First-principles data

compound, symmetry, case, theory, result
PbO, "Pmn2_1, no. 31", "+1.5% biaxial strain parallel to (010), zero out-of-plane strain", rev-vdW-DF2, average nearest-neighbor distance 2.248 angstrom; shortest center-to-vertex distance in the O coordination polyhedron 2.248 angstrom; maximum distance from O to its first-shell neighbors 2.390 angstrom
Ta2CTe2, -, sheet, GGA-PBE, average nearest-neighbor distance 2.495 angstrom; out-of-plane distance between the outermost atoms 6.274 angstrom; a 3.428 angstrom; avg. NN distance at the Te site (3 neighbors) 2.835 angstrom
SnCd3Sc2O8, "Cm, no. 8", "uniaxial [001] strain of +3%, laterally clamped", r2SCAN meta-GGA, average nearest-neighbor distance 2.101 angstrom; shortest center-to-vertex distance in the O coordination polyhedron 1.993 angstrom; maximum distance from O to its first-shell neighbors 2.379 angstrom
Ga2O3, Pbcn, "+2.4% biaxial strain in the (001) plane, other dimensions held", GGA-PBEsol, average nearest-neighbor distance 1.967 angstrom; shortest center-to-vertex distance in the Ga coordination polyhedron 1.952 angstrom; maximum distance from Ga to its first-shell neighbors 2.189 angstrom
NbV2N3, "P-3m1, no. 164", using the Hf2NbN3 cell parameters, GGA-PBEsol, average nearest-neighbor distance 2.202 angstrom; avg. NN distance at the V site (6 neighbors) 2.209 angstrom
Ga4N3P, P3m1, "-4.5% biaxial strain in the (10-10) plane, other dimensions held", GGA-PBE, average nearest-neighbor distance 1.958 angstrom; shortest center-to-vertex distance in the P coordination polyhedron 2.172 angstrom; maximum distance from P to its first-shell neighbors 2.273 angstrom
LaCuOSe, P4/nmm, "+2% biaxial strain in the (110) plane, other dimensions held", GGA-PBE, average nearest-neighbor distance 2.476 angstrom; shortest center-to-vertex distance in the Se coordination polyhedron 2.551 angstrom; maximum distance from Se to its first-shell neighbors 2.551 angstrom
Fe2Mo2NbSc, "Imm2, no. 44", "uniaxial [010] strain of +1%, laterally clamped", GGA-PBEsol, average nearest-neighbor distance 2.617 angstrom; shortest center-to-vertex distance in the Nb coordination polyhedron 2.874 angstrom; maximum distance from Nb to its first-shell neighbors 3.148 angstrom
GeSi11, "Cm, no. 8", using the SnSi11 cell parameters, GGA-PBE, average nearest-neighbor distance 2.402 angstrom; avg. NN distance at the Ge site (4 neighbors) 2.441 angstrom
ZnMnSe2, "C2/m, no. 12", "+2% biaxial strain parallel to (001), zero out-of-plane strain", GGA-PBEsol, average nearest-neighbor distance 2.685 angstrom; shortest center-to-vertex distance in the Zn coordination polyhedron 2.684 angstrom; maximum distance from Zn to its first-shell neighbors 2.685 angstrom
Zn2CuMgO4, "P3m1, no. 156", using the MgCdZn2O4 cell parameters, GGA-PBEsol, average nearest-neighbor distance 2.014 angstrom; avg. NN distance at the Cu site (4 neighbors) 2.026 angstrom
ordered GaP0.25As0.75, "Amm2, no. 38", using the In4PAs3 cell parameters, GGA-PBEsol, average nearest-neighbor distance 2.586 angstrom; avg. NN distance at the Ga site (4 neighbors) 2.615 angstrom